According to DFT-r2SCAN, Ni2RuAl2Te in P4/nmm, no. 129 has a formation enthalpy of -0.5 eV per atom.
According to DFT-r2SCAN, Nd6CO7 in P312 has a formation enthalpy of -2.9 eV per atom.